Computed values

r2SCAN gives Zr2PdN (Cmcm) a rigidity modulus of 62.1 GPa, a Young's modulus (Y) of 167 GPa, a lateral contraction ratio ν of 0.35, a density of 8.13 g/cc, a bulk modulus under hydrostatic loading of 183 GPa and an elastic anisotropy index Aᵁ of 0.47.
r²SCAN+U gives Ca2Mn2Si4O11(OH)4·2H2O (C2) a rigidity modulus of 45.2 GPa, a Young's modulus (Y) of 114 GPa, a lateral contraction ratio ν of 0.26, a density of 2.87 g/cc, a bulk modulus under hydrostatic loading of 75.9 GPa and an elastic anisotropy index Aᵁ of 0.40. Measurements on Ca2Mn2Si4O11(OH)4(H2O)2 (ruizite) find a density of 2.89 g/cm³ (calculated from X-ray cell).
r2SCAN predicts that RhPt<sub>3</sub>Al<sub>2</sub> intermetallic (#26) has a rigidity modulus of 75.1 GPa, a Young's modulus (Y) of 203 GPa, a lateral contraction ratio ν of 0.35, a density of 14.4 g/cc, a bulk modulus under hydrostatic loading of 226 GPa and an elastic anisotropy index Aᵁ of 0.08.
r2SCAN predicts that CaMg<sub>2</sub>Ga<sub>4</sub> intermetallic (#15) has a rigidity modulus of 30.0 GPa, a Young's modulus (Y) of 75.8 GPa, a lateral contraction ratio ν of 0.26, a density of 4.20 g/cc, a bulk modulus under hydrostatic loading of 52.2 GPa and an elastic anisotropy index Aᵁ of 0.31.